Formula  Space group  Case  Method  Remark  Rate of change of formation energy with (001) in-plane biaxial tensile strain at charge 0 [meV/%]  Lowest slope of formation energy vs. tensile strain among defect orientations, uniaxial stress along [100], charge 0 [meV/%]  dE_f/dε for uniaxial stress ∥ [100] (ε > 0 in tension, q = 0, max. over orientations) [meV/%]
alpha-quartz silicon dioxide  P3$_2$21  O$_{i}$–O$_{i}$ complex, in its lowest form at each charge  HSEsol  the supercell may bias an open shell's anisotropy; depends on the cell's size; not checked against measurements  -173  -109  -40